At the HSE06 at r²SCAN's lattice level, vanadium (V, which isn't a vacancy) on Si's site next to interstitial C in 4H-SiC (P63mc) (4H polytype, charge -1, C3v symmetry) shows a C-C bond distance at the defect site of 1.383 Å.